Simulation summary

With DFT-HSE06, we obtain for Cr on Al's site in wurtzite AlN [P63mc] (in its lowest form at each charge) (remark: not checked against measurements) a transition level above the valence band top at a hydrostatic volume change of -1.5% (0/-1) of 3.668 eV, a transition level above the valence band top at a hydrostatic volume change of +1.5% (0/-1) of 3.543 eV, a transition level above the valence band top at -2% biaxial strain in the (001) plane (0/-1) of 3.876 eV, a transition level above the valence band top at +2% biaxial strain in the (001) plane (0/-1) of 3.297 eV, a transition level above the valence band top at -1% strain under uniaxial stress along [100] in the most favourable orientation (0/-1) of 3.682 eV and a transition level above the valence band top at +1% strain under uniaxial stress along [100] in the most favourable orientation (0/-1) of 3.576 eV.
With DFT-HSE06, we obtain for a N interstitial defect in 3C-carborundum (lowest-energy configuration for each charge state) (remark: the spin is unsure; not checked against measurements) a transition level above the valence band top at a hydrostatic volume change of -1.5% (+2/+1) of 0.377 eV, a transition level above the valence band top at a hydrostatic volume change of +1.5% (+2/+1) of 0.369 eV, a transition level above the valence band top at -2% biaxial strain in the (001) plane in the most favourable orientation (+2/+1) of 0.203 eV, a transition level above the valence band top at +2% biaxial strain in the (001) plane in the most favourable orientation (+2/+1) of 0.030 eV, a transition level above the valence band top at -1% strain under uniaxial stress along [110] in the most favourable orientation (+2/+1) of 0.277 eV and a transition level above the valence band top at +1% strain under uniaxial stress along [110] in the most favourable orientation (+2/+1) of 0.283 eV.
With DFT-HSE06, we obtain for F on O's site next to Si on Hf's site in monoclinic HfO2 [P21/c] (in its lowest form at each charge) (remark: the supercell may bias an open shell's anisotropy; its two charges lie on unlike sites or axes; not checked against measurements) a transition level above the valence band top at a hydrostatic volume change of -1.5% (0/-1) of 4.878 eV and a transition level above the valence band top at -1% strain under uniaxial stress along [100] (0/-1) of 4.827 eV.
Calculations on a Fe dopant on a Ga site in β-gallium sesquioxide (lowest-energy configuration for each charge state) with DFT-HSE06 (remark: the supercell may bias an open shell's anisotropy; not checked against measurements) yield a transition level above the valence band top at a hydrostatic volume change of -1.5% (0/-1) of 3.805 eV, a transition level above the valence band top at a hydrostatic volume change of +1.5% (0/-1) of 3.688 eV, a transition level above the valence band top at -2% biaxial strain in the (001) plane (0/-1) of 3.863 eV, a transition level above the valence band top at +2% biaxial strain in the (001) plane (0/-1) of 3.503 eV, a transition level above the valence band top at -1% strain under uniaxial stress along [100] (0/-1) of 3.753 eV and a transition level above the valence band top at +1% strain under uniaxial stress along [100] (0/-1) of 3.738 eV.
Calculations on a P dopant on a Si site complexed with an O dopant on a N site in beta-trisilicon tetranitride (lowest-energy configuration for each charge state) with DFT-HSE06 (remark: not checked against measurements) yield a transition level above the valence band top at a hydrostatic volume change of -1.5% (0/-2) of 4.592 eV, a transition level above the valence band top at a hydrostatic volume change of +1.5% (0/-2) of 4.469 eV, a transition level above the valence band top at -2% biaxial strain in the (001) plane (0/-2) of 4.491 eV, a transition level above the valence band top at +2% biaxial strain in the (001) plane (0/-2) of 4.549 eV, a transition level above the valence band top at -1% strain under uniaxial stress along [100] in the most favourable orientation (0/-2) of 4.536 eV and a transition level above the valence band top at +1% strain under uniaxial stress along [100] in the most favourable orientation (0/-2) of 4.547 eV.
With DFT-HSE06, we obtain for a Cd dopant on a Si site in alpha-quartz silicon(IV) oxide [P3221] (lowest-energy configuration for each charge state) (remark: a doubtful state; the supercell may bias an open shell's anisotropy; depends on the cell's size; not checked against measurements) a transition level above the valence band top at a hydrostatic volume change of -1.5% (0/-1) of 2.704 eV, a transition level above the valence band top at a hydrostatic volume change of +1.5% (0/-1) of 2.482 eV, a transition level above the valence band top at -2% biaxial strain in the (001) plane (0/-1) of 2.972 eV, a transition level above the valence band top at -1% strain under uniaxial stress along [100] in the most favourable orientation (0/-1) of 2.788 eV and a transition level above the valence band top at +1% strain under uniaxial stress along [100] in the most favourable orientation (0/-1) of 2.588 eV.
With DFT-HSE06, we obtain for Al on Ga's site next to interstitial F in wurtzite GaN [P63mc] (in its lowest form at each charge) (remark: not checked against measurements) a transition level above the valence band top at a hydrostatic volume change of -1.5% (+1/-1) of 0.688 eV, a transition level above the valence band top at a hydrostatic volume change of +1.5% (+1/-1) of 0.743 eV, a transition level above the valence band top at -2% biaxial strain in the (001) plane (+1/-1) of 0.720 eV, a transition level above the valence band top at +2% biaxial strain in the (001) plane (+1/-1) of 0.582 eV, a transition level above the valence band top at -1% strain under uniaxial stress along [100] in the most favourable orientation (+1/-1) of 0.682 eV and a transition level above the valence band top at +1% strain under uniaxial stress along [100] in the most favourable orientation (+1/-1) of 0.678 eV.
Calculations on a Ni dopant on an Y site in C-type yttrium sesquioxide (lowest-energy configuration for each charge state) with DFT-HSE06 (remark: the supercell may bias an open shell's anisotropy; not checked against measurements) yield a transition level above the valence band top at a hydrostatic volume change of -1.5% (+1/0) of 1.164 eV, a transition level above the valence band top at a hydrostatic volume change of +1.5% (+1/0) of 0.999 eV, a transition level above the valence band top at -2% biaxial strain in the (001) plane in the most favourable orientation (+1/0) of 1.103 eV, a transition level above the valence band top at +2% biaxial strain in the (001) plane in the most favourable orientation (+1/0) of 0.800 eV, a transition level above the valence band top at -1% strain under uniaxial stress along [110] in the most favourable orientation (+1/0) of 1.049 eV and a transition level above the valence band top at +1% strain under uniaxial stress along [110] in the most favourable orientation (+1/0) of 1.025 eV.
Calculations on an O interstitial defect complexed with a F interstitial defect in elemental silicon-I (lowest-energy configuration for each charge state) with DFT-HSE06 yield a transition level above the valence band top at a hydrostatic volume change of -1.5% (+1/-1) of 0.703 eV, a transition level above the valence band top at a hydrostatic volume change of +1.5% (+1/-1) of 0.770 eV, a transition level above the valence band top at -2% biaxial strain in the (001) plane in the most favourable orientation (+1/-1) of 0.595 eV, a transition level above the valence band top at +2% biaxial strain in the (001) plane in the most favourable orientation (+1/-1) of 0.632 eV, a transition level above the valence band top at -1% strain under uniaxial stress along [110] in the most favourable orientation (+1/-1) of 0.657 eV and a transition level above the valence band top at +1% strain under uniaxial stress along [110] in the most favourable orientation (+1/-1) of 0.714 eV.